r²SCAN gives IrCu3Zn (space group P21/m) an interband contribution to ε_2 at 3 eV of 12 and an interband contribution to ε_2 at 5 eV of 5.8.
r2SCAN+rVV10 predicts that NaHf2Te4 (space group P2/m, monoclinic) has an interband contribution to ε_2 at 0.5 eV of 0.37, an interband contribution to ε_2 at 0.75 eV of 0.12, an interband contribution to ε_2 at 1 eV of 1.0, an interband contribution to ε_2 at 1.25 eV of 6.9, an interband contribution to ε_2 at 1.5 eV of 8.9 and an interband contribution to ε_2 at 2 eV of 6.4.
r²SCAN gives Mn3Co (space group I4/mmm) an interband contribution to ε_2 at 3 eV of 20 and an interband contribution to ε_2 at 5 eV of 7.0.
r²SCAN predicts that Pt3AlB (space group R-3c, rhombohedral) has an interband contribution to ε_2 at 0.5 eV of 0.80, an interband contribution to ε_2 at 0.75 eV of 9.2, an interband contribution to ε_2 at 1 eV of 12, an interband contribution to ε_2 at 1.25 eV of 17, an interband contribution to ε_2 at 1.5 eV of 16 and an interband contribution to ε_2 at 2 eV of 21.
r²SCAN gives La2YPd9 (space group P4/mmm, tetragonal) an interband contribution to ε_2 at 3 eV of 19 and an interband contribution to ε_2 at 5 eV of 12.
r²SCAN predicts that NiRh5S8 (space group F-43m, cubic) has an interband contribution to ε_2 at 0.5 eV of 69, an interband contribution to ε_2 at 0.75 eV of 20, an interband contribution to ε_2 at 1 eV of 7.1, an interband contribution to ε_2 at 1.25 eV of 6.6, an interband contribution to ε_2 at 1.5 eV of 12 and an interband contribution to ε_2 at 2 eV of 16.
r²SCAN predicts that MgPd4Au (space group Cmmm) has an interband contribution to ε_2 at 0.5 eV of 79, an interband contribution to ε_2 at 0.75 eV of 58, an interband contribution to ε_2 at 1 eV of 37, an interband contribution to ε_2 at 1.25 eV of 29, an interband contribution to ε_2 at 1.5 eV of 24 and an interband contribution to ε_2 at 2 eV of 17.
r²SCAN predicts that Y2PdZn (space group P4/mmm, tetragonal) has an interband contribution to ε_2 at 3 eV of 7.0 and an interband contribution to ε_2 at 5 eV of 8.2.
r²SCAN predicts that RhPt3Al (space group Cmcm) has an interband contribution to ε_2 at 0.5 eV of 87, an interband contribution to ε_2 at 0.75 eV of 69, an interband contribution to ε_2 at 1 eV of 56, an interband contribution to ε_2 at 1.25 eV of 49, an interband contribution to ε_2 at 1.5 eV of 41 and an interband contribution to ε_2 at 2 eV of 30.
r²SCAN predicts that Y4AlGe8 (space group Pmm2, orthorhombic) has an interband contribution to ε_2 at 3 eV of 14 and an interband contribution to ε_2 at 5 eV of 8.6.
r²SCAN predicts that Zr5Ru4Zn (space group P4/mmm) has an interband contribution to ε_2 at 0.5 eV of 62, an interband contribution to ε_2 at 0.75 eV of 48, an interband contribution to ε_2 at 1 eV of 36, an interband contribution to ε_2 at 1.25 eV of 29, an interband contribution to ε_2 at 1.5 eV of 31 and an interband contribution to ε_2 at 2 eV of 24.
r²SCAN predicts that Y3Ag (space group Immm) has an interband contribution to ε_2 at 0.5 eV of 69, an interband contribution to ε_2 at 0.75 eV of 46, an interband contribution to ε_2 at 1 eV of 25, an interband contribution to ε_2 at 1.25 eV of 18, an interband contribution to ε_2 at 1.5 eV of 14 and an interband contribution to ε_2 at 2 eV of 13.